## [Ti(C3H4O3)(OH)2(H2O)2](aq), distorted octahedral, singlet, ligand bound by 1 alcohol O and 1 carboxyl O; ligand, in any protonation state: L-lactate
ωB97M-V/SMD//B3LYP-D4 with no outer waters results
IAO partial charge of Ti: 1.47 e
intrinsic atomic orbital charge on the L-lactate ligand: -1.04 e
mean q_IAO per OH ligand: -0.38 e
average IAO charge per water ligand: 0.16 e
max q_IAO(H): 0.440 e

## [Ti(C2H4NO2)(OH)3(H2O)](aq), distorted octahedral, singlet, ligand bound by 1 amine N and 1 carboxyl O; ligand, in any protonation state: glycinate
ωB97M-V/SMD//B3LYP-D4 with no outer waters results
IAO partial charge of Ti: 1.47 e
intrinsic atomic orbital charge on the glycinate ligand: -0.45 e
intrinsic atomic orbital (IAO) charge of the aqua ligand: 0.14 e
mean q_IAO per OH ligand: -0.38 e
max q_IAO(H): 0.431 e

## [TiO(H2P2O7)(H2O)3](aq), distorted octahedral, singlet, ligand bound by 2 phosphoryl O, protonated at phosphoryl O ×2; ligand, in any protonation state: pyrophosphate
ωB97M-V/SMD//B3LYP-D4 with no outer waters results
IAO partial charge of Ti: 1.40 e
partial charge of the coordinated H2P2O7 group in the intrinsic atomic orbital basis: -1.36 e
IAO charge on the oxo ligand: -0.61 e
average IAO charge per water ligand: 0.19 e
max q_IAO(H): 0.451 e

## aqueous [Ti(H2O)6]³⁺, octahedral, doublet
ωB97M-V/SMD//B3LYP-D4 with no outer waters results
IAO partial charge of Ti: 1.53 e
average IAO charge per water ligand: 0.25 e
max q_IAO(H): 0.458 e
spin density condensed to the titanium atom: 0.99

## [Ti(C4H3O6)(OH)2(H2O)]- in aqueous media, distorted octahedral, singlet, ligand bound by 1 alcohol O and 2 carboxyl O, protonated at alcohol O; ligand, in any protonation state: L-tartrate
ωB97M-V/SMD//B3LYP-D4 with no outer waters results
IAO partial charge of Ti: 1.48 e
intrinsic atomic orbital charge on the L-tartrate ligand: -1.91 e
mean q_IAO per OH ligand: -0.38 e
intrinsic atomic orbital (IAO) charge of the aqua ligand: 0.19 e
max q_IAO(H): 0.443 e

## [TiF2(H2O)4]⁺ cation in water, octahedral, doublet
ωB97M-V/SMD//B3LYP-D4 with no outer waters results
IAO partial charge of Ti: 1.47 e
mean q_IAO per F ligand: -0.59 e
average IAO charge per water ligand: 0.18 e
max q_IAO(H): 0.443 e
spin density condensed to the titanium atom: 1.00